ordered TiFe2Al0.5Ga0.5 (Pmma), (2+2) SL; DFT (PBEsol); calculated density: 7.219 g cm⁻³; average nearest-neighbor distance: 2.477 Å; a-axis lattice constant: 4.104 Å; unit cell dimension b: 5.677 Å; cell parameter along the c axis: 8.209 Å; avg. distance from Al to its 8 NNs: 2.496 Å
Fe2CoGa (F-43m); r2SCAN meta-GGA; calculated density: 8.509 g cm⁻³; average nearest-neighbor distance: 2.479 Å; a-axis lattice constant: 5.725 Å; avg. distance from Fe to its 8 NNs: 2.479 Å